We ran PBE0-D3(BJ)/SMD//B3LYP-D4 on the aqueous cleavage of the Si-O bond of Si(OH)3-OPO(OH)2 (a cluster model of phosphosilicate glass) by HF with HCl (extra explicit H2O: 3, etchant: 1 mol/L, preassociated, mechanism: associative) (remark: this method missed its lab check) and found that its effective activation Gibbs energy at 25 °C (maximum rise above the lowest preceding minimum, reactants included) is 46.9 kJ/mol and its decadic logarithm of the Eyring–Polanyi rate per bond in s⁻¹ at 25 °C with the pre-formed etchant complex at 1 mol dm⁻³ is 4.6.
When the wet-etch step in which aqueous OH⁻ and N(CH3)4⁺ together break the Si-N bond of the SiCN model Si(CH3)2(NH2)-NHSiH3 (extra explicit H2O: 3, etchant: 1 mol/L, preassociated, mechanism: associative) is calculated with LC-ωPBE-D3(BJ)/SMD//B3LYP-D4 (remark: this method missed its lab check; ωB97M-V's Si-N barriers are far below those from measured etch rates), the effective activation Gibbs energy at 25 °C (maximum rise above the lowest preceding minimum, reactants included) is 84.2 kJ/mol and the decadic logarithm of the Eyring–Polanyi rate per bond in s⁻¹ at 25 °C with the pre-formed etchant complex at 1 mol dm⁻³ is -2.0.
When Si–N bond cleavage in the silicon nitride cluster model Si(NH2)(OH)2-NHSiH3 by F⁻ with NH4⁺ in aqueous solution (3 more waters included explicitly, 1 mol dm⁻³ etchant with its components already associated, proceeds associatively, not by the lowest path found) is calculated with LC-ωPBE-D3(BJ)/SMD//B3LYP-D4 (remark: this method missed its lab check; ωB97M-V's Si-N barriers are far below those from measured etch rates), the effective activation Gibbs energy at 25 °C (maximum rise above the lowest preceding minimum, reactants included) is 69.0 kJ/mol.
We ran ωB97M-V/C-PCM//B3LYP-D4 on the aqueous oxidation of the Si-H bond of Si(GeH3)3-H (a cluster model of SiGe) by peracetic acid with HF (3 further explicit waters, etchant at 1 mol/L, its parts already together, one-step oxidation) (remark: this method missed its lab check) and found that its effective activation Gibbs energy at 25 °C (maximum rise above the lowest preceding minimum, reactants included) is 147.0 kJ/mol and its decadic logarithm of the Eyring–Polanyi rate per bond in s⁻¹ at 25 °C with the pre-formed etchant complex at 1 mol dm⁻³ is -13.0.
When the aqueous cleavage of the Si-H bond of Si-H on the dimer of a nine-atom cage cut from Si(100) and capped with H (a cluster model of silicon) by acid hydrolysis with H3O⁺ (3 additional explicit water molecules, 1 M etchant, direct pathway without adduct formation) is calculated with PBE0-D3(BJ)/SMD//B3LYP-D4 (remark: this method missed its lab check; probably too high, as the hydronium must stay beside the bond), the effective activation Gibbs energy at 25 °C (maximum rise above the lowest preceding minimum, reactants included) is 163.2 kJ/mol and the log10 of the reaction rate per bond in 1/s from the Eyring equation at 25 °C with 1 M etchant is -15.8.
We ran r2SCAN-D4/SMD//B3LYP-D4 on the aqueous etch step in which water breaks the Si-O bond of the Hf-silicate cluster Si(OH)3-OHf(OH)3 with the aid of H3PO4 (microsolvated by 3 extra waters, 1 mol/L etchant, associative route, not the most favorable path found) (remark: this method missed its lab check; the metal has fewer neighbors than in many solids, so may react far more easily than its film; the metal may hold too few waters; forms with a further bridge, which can be much lower, were left out) and found that its effective activation Gibbs energy at 25 °C (maximum rise above the lowest preceding minimum, reactants included) is 84.1 kJ/mol.
We ran ωB97M-V/C-PCM//B3LYP-D4 on the aqueous oxidation of the Ge-Ge bond of Ge(OGeH3)2(GeH3)-GeH3 (a cluster model of germanium under its native oxide) by peracetic acid (stepwise oxidation mechanism, 3 additional explicit waters, etchant concentration 1 mol/L) (remark: this method missed its lab check; probably too high, as this functional overestimates saddles with a long O-O bond; ωB97M-V's barriers for Ge and SiGe are far above those from measured etch rates) and found that its effective activation Gibbs energy at 25 °C (maximum rise above the lowest preceding minimum, reactants included) is 98.8 kJ/mol and its log10 of the reaction rate per bond in 1/s from the Eyring equation at 25 °C with 1 M etchant is -4.5.
When scission of the Ge-F bond of Ge(OH)3-F by HF with H3O⁺ in water (3 more waters included explicitly, 1 mol dm⁻³ etchant with its components already associated, proceeds associatively, not by the lowest path found) is calculated with ωB97M-V/SMD//B3LYP-D4 (remark: this method missed its lab check), the effective activation Gibbs energy at 25 °C (maximum rise above the lowest preceding minimum, reactants included) is 39.5 kJ/mol.
When the acid hydrolysis of the Ge-O bond in Ge(OH)3-OH by aqueous H3O⁺ (microsolvated by 3 extra waters, 1 mol/L etchant, associative route, not the most favorable path found) is calculated with ωB97M-V/C-PCM//B3LYP-D4 (remark: this method missed its lab check; probably too high, as the hydronium must stay beside the bond), the effective activation Gibbs energy at 25 °C (maximum rise above the lowest preceding minimum, reactants included) is 49.5 kJ/mol.
We ran PBE0-D3(BJ)/SMD//B3LYP-D4 on Si–O bond cleavage in Si(OH)3-OSiH3 (a cluster model of SiO2) by OH⁻ in aqueous solution (extra explicit waters: 6, etchant: 1 M, mechanism: associative) (remark: this method missed its lab check) and found that its effective activation Gibbs energy at 25 °C (maximum rise above the lowest preceding minimum, reactants included) is 60.1 kJ/mol and its log10 of the reaction rate per bond in 1/s from the Eyring equation at 25 °C with 1 M etchant is 2.3.
We ran ωB97M-V/C-PCM//B3LYP-D4 on B–O bond cleavage in B(OH)2-OSi(OH)3 (a borosilicate glass cluster model) by OH⁻ in aqueous solution (no extra explicit H2O, [etchant] = 1 M, associative mechanism) (remark: this method missed its lab check; with so few waters the barrier may be far off) and found that its effective activation Gibbs energy at 25 °C (maximum rise above the lowest preceding minimum, reactants included) is 61.0 kJ/mol and its log10 of the reaction rate per bond in 1/s from the Eyring equation at 25 °C with 1 M etchant is 2.1.
When Hf–O bond cleavage in HfF3-OHf(OH)3 (a cluster model of HfO2) by H3PO4 in aqueous solution (3 additional explicit water molecules, 1 M etchant, alternative to the lowest pathway found, incoming group binds to the metal first) is calculated with ωB97M-V/SMD//B3LYP-D4 (remark: this method missed its lab check; the metal has fewer neighbors than in many solids, so may react far more easily than its film; the metal may hold too few waters; ωB97M-V's barriers on metals are below measured ones; forms with a further bridge, which can be much lower, were left out), the effective activation Gibbs energy at 25 °C (maximum rise above the lowest preceding minimum, reactants included) is 57.6 kJ/mol.